Calculated properties

r²SCAN run on Fe2PtAu3Ir2 (space group Pmmm) finished: mean density of states in a window of roughly ±0.2 eV centred on EF = 0.685 states/eV per atom, spin polarization P close to the Fermi level = -50.54 %, largest local spin magnetic moment μ_spin = 3.436 μ_B
r²SCAN+D3(BJ) run on Nb8Rh (space group I4/mmm) finished: mean density of states in a window of roughly ±0.2 eV centred on EF = 0.816 states/eV per atom
r²SCAN run on NaSn2As2 (space group R-3m), +1.5% uniaxial strain along [1-100] (remark: doubtful: this method may have relaxed the cell to another structure than the given one) finished: mean density of states in a window of roughly ±0.2 eV centred on EF = 0.202 states/eV per atom, strain energy per atom = -0.439 meV/atom, applied uniaxial stress (σ > 0 for tension) = 0.070 GPa
r²SCAN run on YCu4Ga (space group Cmmm) finished: mean density of states in a window of roughly ±0.2 eV centred on EF = 0.439 states/eV per atom
MGGAC run on Mn4GaTl (space group Cmmm) finished: mean density of states in a window of roughly ±0.2 eV centred on EF = 0.976 states/eV per atom
GGA-PBEsol run on Ba2TaGeO6 (space group P4/mmm) finished: mean density of states in a window of roughly ±0.2 eV centred on EF = 0.076 states/eV per atom, Hill-averaged shear modulus GH = 90.84 GPa, VRH Young's modulus = 222.5 GPa, elastic tensor component C11 = 315.8 GPa, elastic tensor component C12 = 91.57 GPa, elastic tensor component C13 = 71.89 GPa
optB88-vdW run on Al4N2AsSb (space group Pmm2), +2% biaxial strain in the (100) plane, other dimensions held finished: mean density of states in a window of roughly ±0.2 eV centred on EF = 0.223 states/eV per atom
r²SCAN run on Co2GaGe (space group Fm-3m), on the lattice of Co2AlGe finished: mean density of states in a window of roughly ±0.2 eV centred on EF = 0.317 states/eV per atom, mean Fermi velocity ⟨vF⟩ = 6.359 10⁵ m/s, spin polarization P close to the Fermi level = 26.60 %, Hill-averaged shear modulus GH = 66.75 GPa, VRH Young's modulus = 180.7 GPa, elastic tensor component C11 = 298.6 GPa
HSE run on SrAu4Sb4 (space group I4/m), on the lattice of SrAu4Bi4 finished: mean density of states in a window of roughly ±0.2 eV centred on EF = 0.319 states/eV per atom
r²SCAN run on Ta3Hf2W3 (space group Immm), on the lattice of Ta3Nb2W3 finished: mean density of states in a window of roughly ±0.2 eV centred on EF = 0.963 states/eV per atom
r²SCAN run on Ni5Co2Sn (space group I4/mmm) finished: mean density of states in a window of roughly ±0.2 eV centred on EF = 0.785 states/eV per atom, spin polarization P close to the Fermi level = -56.02 %, Hill-averaged shear modulus GH = 78.04 GPa, VRH Young's modulus = 206.9 GPa, elastic tensor component C11 = 251.3 GPa, elastic tensor component C12 = 190.8 GPa
GGA-PBEsol run on CaCu (space group Pm-3m) finished: mean density of states in a window of roughly ±0.2 eV centred on EF = 0.739 states/eV per atom, mean Fermi velocity ⟨vF⟩ = 6.092 10⁵ m/s, Hill-averaged shear modulus GH = 21.97 GPa, VRH Young's modulus = 56.25 GPa, elastic tensor component C11 = 66.41 GPa, elastic tensor component C12 = 30.83 GPa
GGA-PBEsol run on V8Au (space group I4/mmm), +1% uniaxial strain along [001] finished: mean density of states in a window of roughly ±0.2 eV centred on EF = 0.993 states/eV per atom, strain energy per atom = 0.788 meV/atom, applied uniaxial stress (σ > 0 for tension) = 1.956 GPa
PBEsol+SOC run on Co7Cu (space group Fm-3m) finished: mean density of states in a window of roughly ±0.2 eV centred on EF = 1.177 states/eV per atom, largest local spin magnetic moment μ_spin = 1.565 μ_B, magnitude of the largest atomic orbital magnetic moment = 0.069 μ_B
r²SCAN run on TaV2CrN4 (space group R3m) finished: mean density of states in a window of roughly ±0.2 eV centred on EF = 0.587 states/eV per atom, spin polarization P close to the Fermi level = 51.37 %, largest local spin magnetic moment μ_spin = 2.805 μ_B
LDA run on NpAu2Ge2 (space group I4/mmm) (remark: not the ground state) finished: mean density of states in a window of roughly ±0.2 eV centred on EF = 2.330 states/eV per atom, spin polarization P close to the Fermi level = 88.45 %, largest local spin magnetic moment μ_spin = 3.696 μ_B